First-principles data

When an In substitutional on Hg in a sheet of HgI2 (1/8 substitution) is calculated with HSE06 (remark: doubtful: the k-mesh, or the interpolation on it, may be too coarse), the vacuum work function is 4.94 eV.
When a Bi substitutional on Si in orthorhombic SiS2 (1/16 substitution) is calculated with BEEF-vdW, the net magnetic moment of the simulation cell (spin only) is 1.002 Bohr magnetons and the maximum local spin moment is 0.250 Bohr magnetons.
We ran GGA-PBEsol on a neutral missing Si atom in tetragonal Cu2Zr2GeSiSb2 in P-4m2, No. 115 (32 atoms/cell) and found that its density of electronic states g(E) within roughly 0.4 eV on either side of the Fermi level is 0.258 states/eV per atom.
We ran r²SCAN on the (010) facet of monoclinic CrTi2HfC4 in C2/m, No. 12 (7.7 Å thick film) and found that its specific surface energy is 3.23 J m⁻².
When orthorhombic Cu6Pd5Pt in Cmmm, No. 65 is calculated with HSE06, the density of electronic states g(E) within roughly 0.4 eV on either side of the Fermi level is 0.514 states/eV per atom.
We ran TASK on the (110) facet of tetragonal GaPt2Ti2Sb in I-42d, No. 122 (8.6 Å thick film) and found that its IP is 3.83 eV.
When a Bi substitutional on Te in a sheet of Ga2S2Te (1/12 substitution) is calculated with GGA-PBEsol, the vacuum work function is 5.29 eV.
We ran mBEEF on Cs4HCl2Br in P2/m and found that its calculated widest band gap in the vicinity of the Fermi level is 3.821 eV and its calculated E_LUMO − E_HOMO is 3.821 eV.
We ran r²SCAN on the (110) facet of cubic GaAuZr in F-43m, No. 216 (13.2 Å thick film) and found that its calculated band gap Eg is 0.00 eV.
We ran HSE06 on a Lu substitutional on La in hexagonal AlMnLa3S7 in P63, No. 173 (1/6 substitution) (remark: not the ground state) and found that its substitution energy E_sub is 0.91 eV.
We ran HSEsol+SOC on Ga3AlN4 in R3m and found that its calculated band gap Eg is 3.39 eV. As measured, Al0.25Ga0.75N (alloy) has an optical gap of 4.2 eV (film, nanostructure, 10 K, approximate absorption edge, waveguide layer in GaN quantum dot heterostructure, photoluminescence excitation).
When a Ga substitutional on Pd in CdI2-type PdTe2 (1/9 substitution) is calculated with r²SCAN, the cell parameter a is 4.068 Å, the c-axis length is 5.277 Å, the ⟨d⟩ from the doped site to its 6 NNs is 2.781 Å and the relative change in volume per atom is 0.982 %.
When a film with its surfaces parallel to the (110) planes of CdLi2Sb (around 7 angstroms thick, outermost cadmium swapped out for thallium) is calculated with MS-B86bl, the density of electronic states g(E) within roughly 0.2 eV on either side of the Fermi level is 0.117 states/eV per atom.
We ran r2SCAN+rVV10 on a P substitutional on Bi in orthorhombic BiAuCs2 in Cmcm, No. 63 (1/8 substitution) and found that its calculated widest band gap in the vicinity of the Fermi level is 1.222 eV and its calculated E_LUMO − E_HOMO is 1.222 eV.
When a neutral Ga-on-La antisite defect in tetragonal GaPtLaN in P4/nmm, No. 129 (32 atoms/cell) is calculated with HSE06, the density of electronic states g(E) within roughly 0.4 eV on either side of the Fermi level is 0.258 states/eV per atom.
We ran r²SCAN on a Ge substitutional on Al (next to 6 Al, 2 Cu, 2 Ti and 2 W) in orthorhombic Al8CuWTi2 in Amm2, No. 38 (1/24 substitution) and found that its cell parameter a is 7.991 Å, its lattice parameter b is 3.877 Å, its c-axis length is 11.73 Å, its ⟨d⟩ from the doped site to its 12 NNs is 2.796 Å and its relative change in volume per atom is 0.076 %.
When triclinic Pb10TeSSe8 in P-1, No. 2 is calculated with GFN1-xTB (tight binding), the Hill shear modulus is 43.84 GPa, the Hill-averaged Young's modulus is 113.8 GPa, the frequency of the highest optical mode at Γ in the computed cell is 234.6 cm⁻¹, the Pb5SSe4–Pb5TeSe4 mixing energy (C2/m endmembers as reference) is 3.848 meV/atom, the ν_VRH is 0.298 and the vL (polycrystal) is 4.086 km s⁻¹.
We ran r²SCAN on hexagonal Ga3FeMg2 in P63/mmc, No. 194 (remark: doubtful) and found that its elastic stiffness c44 is 39.86 GPa, its ν_VRH is 0.305, its vL (polycrystal) is 4.753 km s⁻¹, its polycrystalline shear wave velocity is 2.515 km s⁻¹ and its elastic Debye temperature θD is 329.8 K.
We ran r²SCAN on monoclinic NiCo5 in Pm, No. 6 and found that its magnetization M is 1.60 μB/atom.
When a Si substitutional on Ge in orthorhombic Ni5CoGe2 in Pbam, No. 55 (1/8 substitution) is calculated with LDA, the density of electronic states g(E) within roughly 0.4 eV on either side of the Fermi level is 0.957 states/eV per atom, the near-EF spin polarization is -17.11 %, the net magnetic moment of the simulation cell (spin only) is 3.407 Bohr magnetons and the maximum local spin moment is 0.415 Bohr magnetons.
We ran r²SCAN on a neutral Pt-on-Fe antisite defect (site 2 of 3) in tetragonal NiPt2Co4Fe3 in P4mm, No. 99 (40 atoms per supercell, pure elements as reference) and found that its formation enthalpy is 0.50 eV.
We ran r²SCAN on a (0001) film of Ir4Co (about 11 Å thick ({111} on the underlying cubic axes), with Pt for the outermost Ir) and found that its vacuum work function is 5.67 eV.
When tetragonal WTi2Ge2 in P4/mbm, No. 127 is calculated with BEEF-vdW, the calculated band gap Eg is 0.00 eV.
When the (11-20) facet of trigonal Zn7AuPt2 in P3m1, No. 156 (8.5 Å thick film) is calculated with vdW-DF3-opt1 (remark: doubtful: it includes the strain energy of another functional's geometry), the specific surface energy is 1.04 J m⁻².
When neutral interstitial H in orthorhombic Al9TaTi2 in Fmmm, No. 69 (36 atoms per supercell, pure elements as reference) is calculated with GGA-PBEsol, the formation enthalpy is 0.04 eV.
We ran HSE06 on an Al substitutional on Si (site 3 of 3) in monoclinic ordered Ge2.5Si1.5C3 in Cm, No. 8 (1/9 substitution) (remark: doubtful: it includes the strain energy of another functional's geometry) and found that its substitution energy E_sub is 0.16 eV.
When a neutral Eu vacancy in EuRu2P2 in I4/mmm (25-atom cell) is calculated with HSE06, the density of electronic states g(E) within roughly 0.4 eV on either side of the Fermi level is 0.296 states/eV per atom, the near-EF spin polarization is 12.93 %, the net magnetic moment of the simulation cell (spin only) is 27.8 Bohr magnetons and the maximum local spin moment is 6.888 Bohr magnetons.
We ran GGA-PBEsol on cubic Mn4GeS8 in F-43m, No. 216 and found that its average volume per atom is 15.4 Å3/atom.
When a neutral missing Ga atom in trigonal Al3GaPAs3 in P3m1, No. 156 (32 atoms/cell) is calculated with GGA-PBEsol (remark: doubtful), the net magnetic moment of the simulation cell (spin only) is 1.072 Bohr magnetons.
We ran GGA-PBEsol on the (110) facet of cubic AuPtCaSr in F-43m, No. 216 (5.1 Å thick film) (remark: doubtful) and found that its density of electronic states g(E) within roughly 0.2 eV on either side of the Fermi level is 0.432 states/eV per atom.
When the (010) facet of monoclinic CdMg2O3 in Cc, No. 9 (10.1 Å thick film) is calculated with GGA-PBEsol, the specific surface energy is 1.16 J m⁻².
We ran BLYP on the (101) facet of tetragonal InLaOSe2 in P4/nmm, No. 129 (7.8 Å thick film) (remark: doubtful: it includes the strain energy of another functional's geometry) and found that its specific surface energy is 0.29 J m⁻².